K10SrSi12 in I-43m
functional: r²SCAN
calculated electronic band gap: 1.42 eV

CsBaUO4 in I4mm, #107
functional: HSE06
calculated electronic band gap: 3.59 eV